crystal	case	theory	remark	IAO partial charge on N in the ground state [e]
SiO₂ on the (110) surface of Si₀.₇₅Ge₀.₂₅ constrained in plane to the silicon lattice	added N atom (bonded to 3 Si at 1.81 to 1.82 Å; 1.2 Å into the Si0.75Ge0.25 from the interface) at a Si dangling bond (backed by three Si, a centre of the Pb family) with N in place of the Si (charge 0; 1.2 Å into the Si0.75Ge0.25 from the interface) in a stack	DFT-HSE06	one small model of the interface	-1.01
Si₃N₄ on polar GaN surfaces	N atom (bonded to 4 Si at 1.85 to 2.07 Å; 3.2 Å from the defect's centre; 5.5 Å into the amorphous Si3N4 from the interface at the N face (000-1) of GaN) at an N vacancy (charge +3; 3.7 Å into the amorphous Si3N4 from the interface at the Ga face (0001) of GaN) in a stack	DFT-HSE06	one small model of the interface; includes a wider rearrangement of the stack; a bond of the stack has broken; a lower structure may be missing	-1.01